transition-state theory on r2SCAN+rVV10 with PBEsol's prefactor gives a single Fe adatom at a close-packed step on the Rh(100) surface (remark: this method missed its lab check on barriers; the program warned about an electronic state; the slab's magnetism may be an artefact; the prefactor is assumed, and may be tenfold off) a per-path rate constant for interlayer exchange down the step at 25 °C of 3e-06 s⁻¹, a per-path rate constant for interlayer exchange down the step at 100 °C of 0.013 s⁻¹, a per-path rate constant for interlayer exchange down the step at 250 °C of 180 s⁻¹ and a per-path rate constant for interlayer exchange down the step at 400 °C of 36000 s⁻¹. r2SCAN+rVV10 gives the reaction O-Y(C5H5)2* + H2O → O-Y(C5H5)(OH)* + CpH (co-reactant's ligand exchange; following O-H* + YCp3 → O-Y(C5H5)2* + CpH; the grafted Y is bonded to one O and one OH of the surface) on OH-terminated α-cristobalite SiO2(101) with 4.9 OH nm⁻² as single silanols (1.63 nm² supercell) a TS bond length of the new Y-O bond of 2.21 angstrom, a TS bond length of the new H-O bond of 1.43 angstrom, a TS bond length of the new H-C bond of 1.26 angstrom, a transition-state O-H bond length, shorter of the two bonds broken of 1.05 angstrom, a transition-state O-H bond length, longer of the two bonds broken of 1.42 angstrom and a Y-C distance at the transition state (a bond that the reaction breaks, shortest of 5) of 2.73 Å. r2SCAN+rVV10//rev-vdW-DF2 predicts that CH3C(CH)(O)O* dissociation to CH3C(C)(O)O* + H* at the (100) surface of iridium (remark: the same calculation in rev-vdW-DF2 missed its lab check) has a barrier height from the adsorbed reactant to the transition state of 0.80 eV. LAK on r2SCAN geometries predicts that SnO2 (P42/mnm) with Br on 1.04% of the O sites (5.7×10²⁰ cm⁻³) (periodic array of neutral dopants, at the undoped r2SCAN lattice, site symmetry mm2, no spin-orbit coupling) (remark: not checked against measurements; another form is close in energy, and other methods may prefer it) has a Fermi energy above the conduction band edge for jellium doping of the pure host to the same electron density of 0.862 eV.